| compound | system | theory | remark | C_Q (e²qQ/h) of ¹¹⁵In [MHz] | EFG asymmetry parameter η |
|---|---|---|---|---|---|
| InGaZnO<sub>4</sub> (amorphous, quench rate = 270 K/ps) | In atom (bonded to 5 O at 2.02 to 2.32 Å), defect-free, melt-quenched sample 6 | r2SCAN meta-GGA | such values missed their lab check, which had only other elements; a learned potential made the glass | 216 | 0.51 |